hybrid DFT (HSE06) gives a (110) slab of Cu4NiPd (ca. 9 Å thick) an electron work function of 4.62 eV.

DFT (r2SCAN) predicts that a (100) slab of BiIn2Sr (thickness: approx. 10 Å, indexing: ordered cell, substitution: Tl for outermost In) has an electron work function of 2.94 eV.

HISS gives the Al5NbTi2 (100) surface in #139 (5.9 Å thick film) an electron work function of 4.46 eV.

r²SCAN+SOC predicts that the (100) surface of RhPd8 in I4/mmm (8.2 Å film) has an electron work function of 4.77 eV.

BLYP gives the AlCrZrC (11-20) surface in #187 (4.6 Å thick film) an electron work function of 2.64 eV.

hybrid DFT (HSE06) gives the MnTa2 (001) surface in #139 (14.5 Å thick film) an electron work function of 4.39 eV.

DFT (PBEsol) gives the AlWO4 (100) surface in #65 (15.9 Å thick film) an electron work function of 7.01 eV.

hybrid DFT (HSE06) gives a (001) slab of CuNiTe (thickness: approx. 12 Å, indexing: ordered cell, substitution: Mn for outermost Cu) an electron work function of 4.03 eV.

DFT (r2SCAN) predicts that the (110) surface of RuIrO4 in I41md (4.5 Å film) has an electron work function of 5.84 eV.

DFT (PBEsol) gives the ZrSc2YSb2 (100) surface in #107 (8.3 Å thick film) an electron work function of 3.47 eV.

optB88-vdW predicts that the (110) surface of CaYPt2 in Amm2 (10.0 Å film) has an electron work function of 3.04 eV.

vdW-DF3-opt1 predicts that the (110) surface of Sc3AuIn2 in P4/mmm (9.4 Å film) has an electron work function of 3.98 eV.

vdW-DF gives the SnPdZr (10-10) surface in #194 (12.1 Å thick film) an electron work function of 4.52 eV.

v2-sregTM gives a (100) slab of In2Pd7Ba3 (thickness ≈ 14 Å, indices referred to the ordered cell) (remark: doubtful: a label or description may not fit the structure that was computed) an electron work function of 3.40 eV.

DFT (PBEsol) gives the (100) surface of CaZnPtGe2 in I-4m2 (6.2 Å film) an electron work function of 4.00 eV.

r²SCAN+SOC predicts that the InCuPtMg (110) surface in #216 (6.7 Å thick film) has an electron work function of 4.31 eV.

hybrid DFT (HSE06) predicts that the Zr2HfN (100) surface in #36 (4.8 Å thick film) has an electron work function of 3.20 eV.

r²SCAN+SOC gives the (101) surface of BaLa2Zn3 in P4/mmm (14.3 Å film) an electron work function of 2.73 eV.

DFT (PBEsol) gives the PdRh4Ta5 (101) surface in #123 (11.2 Å thick film) an electron work function of 4.22 eV.

DFT (PBEsol) predicts that the Ge2SnTe4 (110) surface in #12 (15.5 Å thick film) has an electron work function of 4.75 eV.

hybrid DFT (HSE06) gives the Al4GaCo5 (110) surface in #123 (8.0 Å thick film) an electron work function of 4.71 eV.

DFT (r2SCAN) predicts that the CuAu3 (311) surface in #221 (4.8 Å thick film) has an electron work function of 5.06 eV.

DFT (PBEsol) gives a (100) slab of Ni5Ge (t ≈ 11 Å, outermost Ni atoms replaced with Pd) an electron work function of 4.75 eV.

hybrid DFT (HSE06) gives the AlAuNiHf (10-10) surface in #164 (7.3 Å thick film) an electron work function of 4.03 eV.

DFT (LDA) predicts that the GaIrCaBa (11-20) surface in #160 (4.3 Å thick film) has an electron work function of 2.13 eV.

HSEsol+SOC gives the Rh3NbTi2 (110) surface in #123 (6.2 Å thick film) an electron work function of 4.28 eV.

DFT (r2SCAN) predicts that the AlNiPdTi (110) surface in #216 (8.5 Å thick film) has an electron work function of 4.26 eV.

r²SCAN-L gives the IrRu5Nb4 (001) surface in #2 (12.2 Å thick film) an electron work function of 3.99 eV.

DFT (PBEsol) gives the Ni4CoFe (110) surface in #25 (6.0 Å thick film) an electron work function of 5.13 eV.

r²SCAN+SOC predicts that the (10-10) surface of HfNiGa in P-62m (17.6 Å film) has an electron work function of 4.07 eV.

DFT (PBEsol) predicts that the (100) surface of LaPt in Cmcm (5.9 Å film) (remark: doubtful) has an electron work function of 3.27 eV.

HSEsol predicts that a (010) slab of Ni2V4P3 (film thickness ca. 10 Å, Miller–Bravais indices {10-10} in the underlying hexagonal lattice) has an electron work function of 4.16 eV.